Task: estimate the r²SCAN result for glassy Te0.37Se0.28Si0.26Ge0.09 (remark: a learned potential made the glass).
Answer: static dielectric constant 9.29

Task: estimate the r2SCAN with HSE06's shift result for glassy Ta0.6Pb0.33Si0.07Ox (remark: a learned potential made the glass).
Answer: calculated Tauc band gap 4.20 eV and index of refraction (n) for 633 nm light 2.081

Q: What does r2SCAN with HSE06's shift give for amorphous Sb38Ge30Te32 (remark: a learned potential made the glass)?
A: The index of refraction (n) for 1550 nm light is 5.591.

Q: What does r2SCAN with HSE06's shift give for glassy Al0.86Mg0.14Ox (remark: a learned potential made the glass)?
A: The calculated Tauc band gap is 5.34 eV and the index of refraction (n) for 633 nm light is 1.672.

Task: estimate the r2SCAN with HSE06's shift result for glassy zinc tin indium oxide (Sn/(Zn+Sn+In) = 0.26, In/(Zn+Sn+In) = 0.11) (remark: a learned potential made the glass).
Answer: index of refraction (n) for 633 nm light 2.093

Task: estimate the r2SCAN with HSE06's shift result for glassy Al0.38B0.37Si0.25Ox (remark: a learned potential made the glass).
Answer: calculated Tauc band gap 6.74 eV and index of refraction (n) for 633 nm light 1.538

Q: What does r2SCAN with HSE06's shift give for glassy Te0.5Sb0.39P0.11 (remark: a learned potential made the glass; this method failed a lab check: Tauc gap, between like materials)?
A: The calculated Tauc band gap is 0.642 eV.

Task: estimate the r2SCAN with HSE06's shift result for amorphous Hf95Ta5 oxide (remark: a learned potential made the glass).
Answer: calculated Tauc band gap 5.36 eV and index of refraction (n) for 633 nm light 2.096

Task: estimate the r2SCAN with HSE06's shift result for glassy Hf0.49Ti0.26Al0.18Y0.07Ox (remark: a learned potential made the glass).
Answer: calculated Tauc band gap 4.34 eV and index of refraction (n) for 633 nm light 2.105

Task: estimate the r2SCAN with HSE06's shift result for glassy Ta0.59La0.41Ox (remark: a learned potential made the glass).
Answer: calculated Tauc band gap 4.93 eV and index of refraction (n) for 633 nm light 2.060

Q: What does r2SCAN+rVV10 give for glassy Al0.61Si0.26Ta0.13Ox (remark: a learned potential made the glass)?
A: The density is 3.800 g cm⁻³, the Young modulus is 123 GPa, the average coordination number of the cations is 4.63, the mean bond length is 1.802 Å and the energy of formation ΔEf is -3.10 eV/atom.

Q: What does r2SCAN+rVV10 give for glassy Al0.61Hf0.34Si0.05Ox (remark: a learned potential made the glass)?
A: The density is 5.732 g cm⁻³, the Young modulus is 148 GPa, the average coordination number of the cations is 5.16, the mean bond length is 1.925 Å and the energy of formation ΔEf is -3.39 eV/atom.

Q: What does r2SCAN+rVV10 give for glassy germanium-selenium (10 at.% Ge and 90 at.% Se) (remark: a learned potential made the glass)?
A: The density is 4.217 g cm⁻³, the Young modulus is 12.2 GPa, the average coordination number is 2.20, the mean bond length is 2.368 Å and the energy of formation ΔEf is 9.53e-05 eV/atom.

Q: What does r²SCAN give for glassy Hf0.66Y0.21Si0.13Ox (remark: a learned potential made the glass)?
A: The static dielectric constant is 17.0.

Q: What does r2SCAN with HSE06's shift give for glassy SiBH (atomic ratio Si:B:H = 30:43:27, 2.060 g/cc) (remark: a learned potential made the glass; this method failed a lab check: refractive index)?
A: The index of refraction (n) for 633 nm light is 3.237.

Task: estimate the r²SCAN result for glassy tin indium zinc oxide (In/(Sn+In+Zn) = 0.36, Zn/(Sn+In+Zn) = 0.11) (remark: a learned potential made the glass).
Answer: static dielectric constant 14.1